polar orthorhombic (Pca21) HfO2 with Be on 3.12% of the cation sites and compensating vacancies on 1.56% of the O sites (biaxially strained (0%) (001) film, single Hf31BeO63 SQS, coherent polarization reversal by exchange of the polar and nonpolar spacer layers) was studied in r²SCAN+rVV10 (remark: not checked against measurements), where its polarization reversal barrier equals 53.9 meV per formula unit, its energy of the polarization-reversed state with respect to the starting state, for a fixed dopant arrangement equals -0.9 meV per formula unit and its Ps along c (ΔP/2) equals 47.4 μC/cm².

polar orthorhombic (Pca21) HfO2 with Sc on 6.25% of the cation sites and compensating vacancies on 1.56% of the O sites ((111) film at -3% biaxial strain, one quasi-random Hf30Sc2O63 cell, uniform polarization reversal with oxygen crossing the cation planes, through Pbcm) was studied in r²SCAN+rVV10 (remark: not checked against measurements), where its polarization reversal barrier equals 135.5 meV per formula unit, its energy of the polarization-reversed state with respect to the starting state, for a fixed dopant arrangement equals 9.8 meV per formula unit, its Ps along c (ΔP/2) equals 66.9 μC/cm² and its out-of-plane component of the spontaneous polarization (Ps) equals 40.3 μC/cm².

Within HSE06 on r²SCAN+rVV10 geometries, polar orthorhombic (Pca21) HfO2 with Gd on 6.25% of the cation sites and compensating vacancies on 1.56% of the O sites ((001) thin film, +2% epitaxial strain, one Hf30Gd2O63 SQS supercell, lowest unconstrained path found for ferroelectric switching of 32 f.u.) (remark: not checked against measurements; the path passes a structure below both polar states; its saddle is one of uniform reversal) is found to have a polarization reversal barrier of 8.6 meV per formula unit.

Within r²SCAN, Na-In co-doped wurtzite ZnO with 4.17% Na and 4.17% In on the cation sites (stress-free, single Zn44Na2In2O48 special quasirandom structure, collective polarization reversal through the hexagonal-BN-like intermediate) (remark: not checked against measurements) is found to have a polarization reversal barrier of 95.9 meV per formula unit, an energy of the polarization-reversed state with respect to the starting state, for a fixed dopant arrangement of 3.2 meV per formula unit and a Ps along c (ΔP/2) of 82.3 μC/cm².

wurtzite AlN with Ca on 8.33% of the cation sites and Hf on 8.33% of the cation sites ((0001) film at +1% biaxial strain, one quasi-random Al40Ca4Hf4N48 cell, lowest unconstrained path found for polarization reversal in 48 formula units) was studied in GGA-PBEsol (remark: not checked against measurements), where its polarization reversal barrier equals 65.9 meV per formula unit.

Al- and H-doped o-HfO2 (Pca2₁), Al on 3.12% of cation sites and H on 1.56% of anion sites (mechanically free, single SQS configuration Hf31AlO63H, uniform polarization flip, spacer layers turn polar and polar layers turn into spacers) was studied in LDA (remark: not checked against measurements; another path to the same state is lower), where its polarization reversal barrier equals 134.1 meV per formula unit.

Within r²SCAN, Pca2₁ ZrO2 with La on 6.25% and W on 3.12% of the cation sites (stress-free, one Zr29La2WO64 SQS, homogeneous ferroelectric reversal, oxygen shifting across the cation planes via the Pbcm phase) (remark: not checked against measurements) is found to have a polarization reversal barrier of 137.6 meV per formula unit, an energy of the polarization-reversed state with respect to the starting state, for a fixed dopant arrangement of 4.1 meV per formula unit and a Ps along c (ΔP/2) of 70.3 μC/cm².

wurtzite Al0.67Sc0.33N with As on 8.33% of the anion sites (stress-free, one quasi-random Al32Sc16N44As4 cell, lowest unconstrained path found for polarization reversal in 48 formula units) was studied in GGA-PBEsol (remark: not checked against measurements), where its polarization reversal barrier equals 54.9 meV per formula unit.